Ba2YAgSi2 [P-4m2]
functional: r²SCAN+rVV10
density: 5.06 g/cm³
cohesive energy: 4.13 eV/atom
states at Fermi level: 0.053 per eV per atom

SnLa2I2 [R-3m]
functional: vdW-DF3-opt2
density: 5.50 g/cm³